- Hf3Zr3GeSi2 (No. 189), on the lattice of Hf3Ti3GeSi2: r²SCAN average nearest-neighbor distance ⟨d_NN⟩ 2.669 angstrom, mean bond length between the Zr site and its 12 nearest neighbours 2.926 angstrom